ZrBeSi [P6_3/mmc] | r2SCAN | Zr 4d partial density of states at the Fermi level per eV per Zr atom 0.29 | Si 3p partial density of states at the Fermi level per eV per Si atom 0.041